DFT results

gas-phase reaction GeCl3(OiPr) → GeHCl3 + Me2CO | CCSD(T)//PBE0-D3(BJ) (remark: not checked against measurements) | reaction enthalpy change, ΔH_rxn (298 K): 92.0 kJ/mol
alpha-quartz SiO₂, C-Sn pair (C_O–Sn_Si), charge -1, spin 1/2, about C1 symmetry, nucleus: Sn with 3 O at 1.96 Å and 1 C at 2.02 Å, part of the defect, 2.02 Å from the atom with the most spin | HSE06 hybrid DFT (remark: the isotropic part lacks core polarization) | a_iso(¹¹⁹Sn): 686 MHz | A_dip(¹¹⁹Sn) (A∥ = A_iso + 2A_dip): -33.3 MHz
B-doped wurtzite AlN with B on 8.33% of cation sites, stress-free, one quasi-random Al44B4N48 cell | HSE06 hybrid DFT (remark: not checked against measurements) | a lattice parameter: 3.061 Å | c-axis lattice parameter: 4.900 Å
amorphous Ga-Zn-O with Ga:Zn = 1:5, Zn atom (bonded to 4 O; 3.28 Å from the defect) at an O vacancy (charge 0; the missing O was bonded to 2 Ga and 1 Zn; nearest metals Ga at 1.4 Å, Ga at 1.6 Å, Zn at 1.7 Å, Zn at 3.3 Å and Zn at 3.4 Å) | LAK on r2SCAN geometries (remark: such values missed their lab check; a learned potential made the glass) | ⁶⁷Zn C_Q: 23.0 MHz
a free-standing (001) film of 6 cation layers cut from polar orthorhombic (Pca21) Hf0.5Zr0.5O2, polar axis c, Hf and Zr in alternate planes, with 2 H2O taken up on each face per 26 Å² cell, faces named by its polarization as cut | one-shot HSE06 on r2SCAN+rVV10 orbitals and geometries (remark: the same calculation in r2SCAN+rVV10 missed its lab check; the film left that phase as it relaxed, and what it became depends on the search; rough, as the bare film leaves this phase) | ΔE_ads per H₂O vs. the bare slab (exothermic if negative): -1.270 eV
ZrO₂:Ti (Pca2₁, Ti on 12.5% of cation sites), stress-free, one quasi-random Zr28Ti4O64 cell, single domain, axis 1 the long one and 3 along the polarization as counted from fluorite | DFT-LDA (remark: not checked against measurements; uncertain, as one strain is very soft) | piezoelectric strain constant d33: -3.8 pm/V | piezoelectric strain constant d31: -4.0 pm/V | piezoelectric strain constant d32: -3.1 pm/V | piezoelectric strain constant d15: -4.9 pm/V | piezoelectric strain constant d24: 10.7 pm/V
pristine m-WO₃(001), ordered monolayer of the carboxylic acid C13H10O2 (R-COOH → RCOO* + H*, R = biphenyl-4-yl, H* on a surface anion) | BEEF-vdW on rev-vdW-DF2 geometries (remark: this kind of calculation missed its lab check; at one density or more, protons moved, so the layer isn't quite the equation's product) | surface coverage giving the lowest energy per molecule, out of 1.84 and 3.69: 3.69 molecules/nm²
gas-phase reaction of RuCl₂(CO)₂ with Si₂H₆ giving the oxidative-addition product Ru(SiH₃)₂Cl₂(CO)₂ | ωB97M-V//ωB97X-D3(BJ) | Eckart-barrier tunnelling transmission coefficient at 100 °C for the highest saddle point along the triplet reaction path: 1 | Eckart-barrier tunnelling transmission coefficient at 200 °C for the highest saddle point along the triplet reaction path: 1 | Eckart-barrier tunnelling transmission coefficient at 300 °C for the highest saddle point along the triplet reaction path: 1 | Eckart-barrier tunnelling transmission coefficient at 400 °C for the highest saddle point along the triplet reaction path: 1